Calculated properties

tetragonal GaNbO4 in P-4m2, No. 115 by MACE-MPA-0 (machine-learned potential) (remark: doubtful: the cell is unstable against strain in DFT) -> single-crystal elastic constant C11 326.8 GPa, single-crystal elastic constant C12 240.2 GPa, single-crystal elastic constant C13 76.80 GPa, single-crystal elastic constant C33 222.6 GPa, single-crystal elastic constant C44 -73.27 GPa
AgPbAs in P42/mmc by SevenNet-0 (machine-learned potential) -> single-crystal elastic constant C11 98.70 GPa, single-crystal elastic constant C12 21.63 GPa, single-crystal elastic constant C13 19.54 GPa, single-crystal elastic constant C33 24.01 GPa, single-crystal elastic constant C44 -4.81 GPa
TiGe in P63mc, on the lattice of SnGe by GGA-PBE -> single-crystal elastic constant C11 40.45 GPa, single-crystal elastic constant C12 22.87 GPa, single-crystal elastic constant C13 22.78 GPa, single-crystal elastic constant C33 16.57 GPa, single-crystal elastic constant C44 11.08 GPa
NiZnInP in P3m1 by SevenNet-0 (machine-learned potential) -> single-crystal elastic constant C11 87.57 GPa, single-crystal elastic constant C12 54.22 GPa, single-crystal elastic constant C13 45.06 GPa, single-crystal elastic constant C33 64.45 GPa, single-crystal elastic constant C44 -613.4 GPa
cubic Cu2Ru in Fm-3m, No. 225 by PET-OMat-S (machine-learned potential) -> single-crystal elastic constant C11 112.9 GPa, single-crystal elastic constant C12 126.0 GPa, single-crystal elastic constant C44 -12.67 GPa
hexagonal FPSn in P-6m2, No. 187 by PET-MAD-S 1.6 (machine-learned potential) -> single-crystal elastic constant C11 118.0 GPa, single-crystal elastic constant C12 108.1 GPa, single-crystal elastic constant C13 55.24 GPa, single-crystal elastic constant C33 111.1 GPa, single-crystal elastic constant C44 -22.62 GPa
trigonal C4Si3Zr in P3m1, No. 156 by MACE-MPA-0 (machine-learned potential) -> single-crystal elastic constant C11 300.9 GPa, single-crystal elastic constant C12 116.5 GPa, single-crystal elastic constant C13 112.9 GPa, single-crystal elastic constant C33 393.8 GPa, single-crystal elastic constant C44 -11.99 GPa
hexagonal As2Cd3Cs2Se in P6/mmm, No. 191 by GGA-PBE (remark: doubtful: the cell is unstable against strain in DFT) -> single-crystal elastic constant C11 7.89 GPa, single-crystal elastic constant C12 29.46 GPa, single-crystal elastic constant C13 1.38 GPa, single-crystal elastic constant C33 14.11 GPa, single-crystal elastic constant C44 0.68 GPa
cubic MgSn in Fm-3m, No. 225 by GGA-PBEsol (remark: doubtful: the cell is unstable against strain in DFT) -> single-crystal elastic constant C11 100.7 GPa, single-crystal elastic constant C12 14.06 GPa, single-crystal elastic constant C44 -16.11 GPa
tetragonal CoFe2Ni in P4/mmm, No. 123 by PET-OMat-S (machine-learned potential) -> single-crystal elastic constant C11 166.6 GPa, single-crystal elastic constant C12 190.5 GPa, single-crystal elastic constant C13 135.7 GPa, single-crystal elastic constant C33 230.1 GPa, single-crystal elastic constant C44 98.41 GPa
cubic BrCs2F6Te in Fm-3m, No. 225 by PET-MAD-S 1.6 (machine-learned potential) -> single-crystal elastic constant C11 25.93 GPa, single-crystal elastic constant C12 10.20 GPa, single-crystal elastic constant C44 -0.54 GPa
tetragonal N2OSr4 in I4/mmm, No. 139 by MACE-MPA-0 (machine-learned potential) -> single-crystal elastic constant C11 121.6 GPa, single-crystal elastic constant C12 17.93 GPa, single-crystal elastic constant C13 18.43 GPa, single-crystal elastic constant C33 139.6 GPa, single-crystal elastic constant C44 -12.40 GPa
hexagonal BaO3Re in P63/mmc, No. 194 by PET-OMat-S (machine-learned potential) -> single-crystal elastic constant C11 128.7 GPa, single-crystal elastic constant C12 48.25 GPa, single-crystal elastic constant C13 42.52 GPa, single-crystal elastic constant C33 164.2 GPa, single-crystal elastic constant C44 -7.48 GPa
Na2CaH2Cl2 in P4/mmm by PBE+D3(BJ) (remark: doubtful: the cell is unstable against strain in DFT) -> single-crystal elastic constant C11 56.56 GPa, single-crystal elastic constant C12 7.31 GPa, single-crystal elastic constant C13 0.17 GPa, single-crystal elastic constant C33 17.57 GPa, single-crystal elastic constant C44 -7.11 GPa
trigonal C3Ge2Pb5 in P3m1, No. 156 by PET-MAD-S 1.6 (machine-learned potential) -> single-crystal elastic constant C11 67.01 GPa, single-crystal elastic constant C12 35.11 GPa, single-crystal elastic constant C13 19.93 GPa, single-crystal elastic constant C33 30.63 GPa, single-crystal elastic constant C44 -8.83 GPa
rhombohedral BaCaO2 in R-3m, No. 166 by MACE-MPA-0 (machine-learned potential) (remark: doubtful: the cell is unstable against strain in DFT) -> single-crystal elastic constant C11 38.11 GPa, single-crystal elastic constant C12 18.25 GPa, single-crystal elastic constant C13 15.46 GPa, single-crystal elastic constant C33 128.7 GPa, single-crystal elastic constant C44 -50.91 GPa
cubic O4SiZr in F-43m, No. 216, on the lattice of GeSiO4 by DFT-LDA -> single-crystal elastic constant C11 208.2 GPa, single-crystal elastic constant C12 263.1 GPa, single-crystal elastic constant C44 -94.40 GPa
cubic In2O in Pn-3m, No. 224 by GGA-PBEsol (remark: doubtful) -> single-crystal elastic constant C11 75.47 GPa, single-crystal elastic constant C12 47.90 GPa
tetragonal O2SnZn in I4mm, No. 107 by SevenNet-l3i5+D3(BJ) (machine-learned potential) -> single-crystal elastic constant C11 97.47 GPa, single-crystal elastic constant C12 101.4 GPa, single-crystal elastic constant C13 44.80 GPa, single-crystal elastic constant C33 118.3 GPa, single-crystal elastic constant C44 11.07 GPa
hexagonal AgBi2 in P6/mmm, No. 191 by r2SCAN meta-GGA (remark: doubtful: the cell is unstable against strain in DFT) -> single-crystal elastic constant C11 50.57 GPa, single-crystal elastic constant C12 93.12 GPa, single-crystal elastic constant C13 21.71 GPa, single-crystal elastic constant C33 124.9 GPa, single-crystal elastic constant C44 -5.84 GPa
fluorite-type NiSi2 by GFN1-xTB (tight binding) -> single-crystal elastic constant C11 95.05 GPa, single-crystal elastic constant C12 97.96 GPa, single-crystal elastic constant C44 17.66 GPa
cubic GePt in Pm-3m, No. 221 by PET-OMat-S (machine-learned potential) -> single-crystal elastic constant C11 119.1 GPa, single-crystal elastic constant C12 131.6 GPa, single-crystal elastic constant C44 -11.53 GPa
tetragonal HfNbS4 in P-4m2, No. 115 by MACE-MPA-0 (machine-learned potential) -> single-crystal elastic constant C11 121.2 GPa, single-crystal elastic constant C12 119.3 GPa, single-crystal elastic constant C13 64.05 GPa, single-crystal elastic constant C33 121.0 GPa, single-crystal elastic constant C44 -6.32 GPa
Ru2CoNiPt4 in R-3m by SevenNet-0 (machine-learned potential) -> single-crystal elastic constant C11 356.3 GPa, single-crystal elastic constant C12 245.2 GPa, single-crystal elastic constant C13 205.9 GPa, single-crystal elastic constant C33 385.1 GPa, single-crystal elastic constant C44 15.71 GPa